DFT results

Task: estimate the r²SCAN on r²SCAN+rVV10 geometries result for an O atom (bonded to Al and 2 Ru of the surface) of reacted N2O (split into N2 (on Ru) and O (on Al and Ru)) on clean RuAl(110) slab (at a coverage of 1.00/nm²) (remark: other products may be lower).
Answer: Bader charge of O (ground state) -1.16 e, Bader charge of O (with the core hole, counting its charge) -0.80 e and adsorbate's gain of Bader electrons with the core hole (which overstates the charge transfer) 0.65

Task: estimate the ωB97M-V//ωB97X-D3(BJ) result for the gas-phase dissociation ZnCl(OPh)⁺ → Zn(OPh) + Cl⁺ (remark: not checked against measurements).
Answer: dissociation energy at 0 K 9.48 eV

Task: estimate the r²SCAN+rVV10 result for tetragonal (P42/nmc) HfO2 with Ce on 3.12% of the cation sites (stress-free, one quasi-random Hf31CeO64 cell) (remark: not checked against measurements).
Answer: calculated band gap (counting any defect levels) 2.79 eV

Task: estimate the PBEsol ΔSCF on r²SCAN geometries result for a W atom (bonded to 1 O at 2.41 Å, 8 W at 2.57 to 3.22 Å and 1 Al at 2.69 Å; bonded to the added Al; in the electrode's outer plane) at Al on W's site (in the electrode's outer plane) in a stack of m-HfO$_{2}$(010) between two W(110) contacts (5.6 extra O/nm²) (remark: atoms' shifts narrowly missed their lab check; one small model of the interface).
Answer: core-level W 4f7/2 binding energy (from the Fermi level, calibrated to one measured line) 30.80 eV, core-level W 4f binding-energy shift (relative to the mean line inside the electrode without the defect) -0.34 eV, initial-state part of the W 4f shift (relative to the mean line inside the electrode without the defect) -0.15 eV and final-state (screening) part of the W 4f shift (relative to the mean line inside the electrode without the defect) -0.19 eV

Task: estimate the r²SCAN+rVV10 with PBEsol's Born charges and ε∞ result for Sr$_{2}$TiO$_{4}$ (Ruddlesden-Popper) ((001) film at -3% biaxial strain, space group Cmce, the ideal Ruddlesden-Popper cell's axes a ≤ b, single domain at 0 K and fixed strain) (remark: this method missed its lab check).
Answer: permittivity between fields of ±1 MV/cm (normal to the film) 23.4, polarization induced by 1 MV/cm (normal to the film) 1.98 μC/cm² and energy density stored at 1 MV/cm (normal to the film) 0.99 J/cm³

Q: What does r²SCAN with HSE06 band edges give for Zr-site Nb (NbZr) in monoclinic ZrO$_{2}$ (chemical potentials referenced to the elemental phases) (remark: not checked against measurements)?
A: The formation energy with Fermi level in mid gap is 1.97 eV and the most stable charge with Fermi level in mid gap is 1 e.

Task: estimate the RPBE//rev-vdW-DF2 result for the reaction chain-C6* → 2 CCC* on Al/Co-terminated CoAl(110) (chain-C6: a chain of bare carbon atoms) (remark: not checked against measurements; the program warned about an electronic state).
Answer: reaction energy (each species adsorbed separately) 0.22 eV

Task: estimate the B3LYP-D4/C-PCM with no outer waters result for the aqueous species CeF(OH)(H$_{2}$O)$_{6}$²⁺ (tetragonal antiprism in the singlet state).
Answer: bond length from Ce to F 2.093 Å, bond length from Ce to hydroxide 2.079 Å, shortest bond length from Ce to water 2.507 Å and longest bond length from Ce to water 2.581 Å

Q: What does B3LYP-D4/C-PCM give for the aqueous cleavage of the Al-O bond of Al(OH)F(H2O)-OAl(OH)2(H2O) (a cluster model of Al2O3) by OH⁻ (3 further explicit waters, etchant at 1 mol/L, hydrolysis) (remark: this method missed its lab check; the metal has fewer neighbors than in many solids, so may react far more easily than its film; the metal may hold too few waters; ωB97M-V's barriers on metals are below measured ones; forms with a further bridge, which can be much lower, were left out)?
A: The Gibbs energy rise at 25 °C (between the two points that set ωB97M-V's barrier) is 36.0 kJ/mol.

Q: What does rev-vdW-DF2 give for the sublimation 1/4 Zn4(C6H10NO2)4(Me)4(s) → ZnC7H13NO2(g) (C6H10NO2 has SMILES O=C([O-])N1CCCCC1) (molecular crystal, space group P42/n, Z = 2 in the primitive cell) (remark: this method missed its lab check on differences between like compounds; this functional's sublimation energies depend on the pseudopotentials)?
A: The static sublimation energy (no vibrations) is 131.7 kJ/mol and the sublimation enthalpy at 298 K (estimated as the static energy minus 2RT) is 126.7 kJ/mol.

Task: estimate the HSE06 on r²SCAN+rVV10 geometries result for rhombohedral-stacked bilayer BN (Ab Bc from bottom to top) (site letters run upward, cations lowercase and anions uppercase, external field D/ε0 measured along the upward surface normal, nuclei fixed) (remark: not checked against measurements).
Answer: calculated band gap at 0 V/nm 5.753 eV

Q: What does r²SCAN-D4//ωB97X-D3(BJ) give for the electron-induced loss of a singly charged fluorine cation from gas-phase GaHFCl leaving neutral GaHCl and 2 free electrons (remark: not checked against measurements)?
A: The thermochemical threshold energy at 0 K is 22.89 eV.